{"compound": "Co2 Ir1 Pt5 Si8", "space_group": "Cm", "method": "LDA", "density of states within about 0.4 eV of the Fermi level [states/eV per atom]": 0.225}
{"compound": "S8 Sn1 W1 Zr2", "space_group": "Pm", "system": "at 4 GPa", "method": "rev-vdW-DF2", "density of states within about 0.4 eV of the Fermi level [states/eV per atom]": 0.252}
{"compound": "Ag1 Zr2", "space_group": "Cmmm", "method": "PBE", "density of states within about 0.4 eV of the Fermi level [states/eV per atom]": 1.382, "energy relative to the I4/mmm order [meV/atom]": 163.5}
{"compound": "δ-MoN", "space_group": "P6₃mc", "system": "-2% biaxial strain in the (0001) plane", "method": "PBEsol", "density of states within about 0.4 eV of the Fermi level [states/eV per atom]": 0.420, "mean in-plane stress, positive in tension [GPa]": -14.20}
{"compound": "Hf3 Se4 Te4 Ti1", "space_group": "P3m1", "method": "PBE+D3(BJ)", "density of states within about 0.4 eV of the Fermi level [states/eV per atom]": 0.290}
{"compound": "NdCoAl4", "space_group": "Pmma", "method": "PBEsol", "density of states within about 0.4 eV of the Fermi level [states/eV per atom]": 1.127, "spin polarisation near the Fermi level [%]": 79.51, "largest spin moment on one atom [μB]": 3.029}
{"compound": "Ag1 Au1 Pd6 Sn4", "space_group": "P-3m1", "method": "LDA", "remark": "doubtful", "density of states within about 0.4 eV of the Fermi level [states/eV per atom]": 0.382}
{"compound": "C4 Si2 Ta3 Ti3", "space_group": "P3m1", "system": "+4.5% biaxial strain in the (10-10) plane, other dimensions held", "method": "AM05", "density of states within about 0.4 eV of the Fermi level [states/eV per atom]": 0.420}
{"compound": "Mn3 N1 Ni1", "space_group": "P-4m2", "system": "+2.4% biaxial strain in the (001) plane", "method": "PBEsol", "density of states within about 0.4 eV of the Fermi level [states/eV per atom]": 0.865, "largest spin moment on one atom [μB]": 2.718, "energy relative to the unstrained cell [meV/atom]": 12.74, "mean in-plane stress, positive in tension [GPa]": 8.001}
{"compound": "As1 Ga2 N1", "space_group": "Pm", "method": "LDA", "density of states within about 0.4 eV of the Fermi level [states/eV per atom]": 0.096}
{"compound": "La3 N3 O4 Ta2", "space_group": "I-4m2", "system": "-0.75% uniaxial strain along [110]", "method": "r2SCAN", "density of states within about 0.4 eV of the Fermi level [states/eV per atom]": 0.255, "energy relative to the unstrained cell [meV/atom]": 0.509, "uniaxial stress, positive in tension [GPa]": -1.520}
{"compound": "Fe6 Si6 Ti1", "space_group": "P6/mmm", "method": "PBE", "density of states within about 0.4 eV of the Fermi level [states/eV per atom]": 0.832, "spin polarisation near the Fermi level [%]": -39.95, "largest spin moment on one atom [μB]": 1.266}
{"compound": "S5 Ta1 V1", "space_group": "P2/m", "system": "at 6 GPa", "method": "r²SCAN+rVV10", "density of states within about 0.4 eV of the Fermi level [states/eV per atom]": 0.415}
{"compound": "Ag5 Cu1 Sn6", "space_group": "P-3m1", "method": "r2SCAN", "density of states within about 0.4 eV of the Fermi level [states/eV per atom]": 0.343}
{"compound": "Hf5 N6 Ti1", "space_group": "P4/mmm", "system": "-2% uniaxial strain along [100]", "method": "PBEsol", "density of states within about 0.4 eV of the Fermi level [states/eV per atom]": 0.327, "energy relative to the unstrained cell [meV/atom]": 5.466, "uniaxial stress, positive in tension [GPa]": -8.204}
{"compound": "Ta3 Te8 V1", "space_group": "P3m1", "method": "revTPSS", "density of states within about 0.4 eV of the Fermi level [states/eV per atom]": 0.664, "spin polarisation near the Fermi level [%]": -5.56, "largest spin moment on one atom [μB]": 0.863}